Computed values

* germanium (Fd-3m), ordered alloy with arsenic at a site fraction x = 1/16 on the germanium sublattice, neutral Ge15As supercell, space group F-43m, uniaxial tension along [111], all other stress components relaxed: DFT-r2SCAN length of the most stretched Ge–As bond at 12.5% tensile strain 2.857 Å, length of the most stretched Ge–As bond at 15% tensile strain 2.970 Å, length of the most stretched Ge–As bond at 17.5% tensile strain 3.109 Å, length of the most stretched Ge–As bond at 20% tensile strain 3.282 Å, length of the most stretched Ge–As bond at 22.5% tensile strain 3.793 Å
* H abstraction from CH3CH(CH3)OH* to give CH3C(CH3)OH* and H* on Mo(110) bearing 1.7 PhEt per nm², 1.75 nm² cell, PhEt: ethylbenzene: r²SCAN+rVV10//rev-vdW-DF2 (remark: the same calculation in rev-vdW-DF2 missed its lab check on clean surfaces' barriers; the search may have missed a lower arrangement of the layer; the clean surface's cell may differ in width) difference in gas-referenced transition-state energy between the covered and clean surfaces (covered − clean) 0.39 eV
* interstitial Mn in amorphous Al2O3, ensemble mean over amorphous models, lowest-energy site in each: DFT-r2SCAN (remark: not checked against measurements; a learned potential made the glass) triple donor level (3+/2+) above Ev 0.62 eV
* transition state of the gas-phase abstraction Ir(Me-amd)(CO)2 + NH2 → Ir(CH3NC(CH2)NCH3)(CO)2 + NH3, doublet path; Me-amd: N,N'-dimethylacetamidinate: ωB97X-D3(BJ) magnitude of ν_imag 1817 1/cm, q_Hirshfeld (first reactant fragment) 0.01 e, spin density summed over the first reactant's atoms 0.43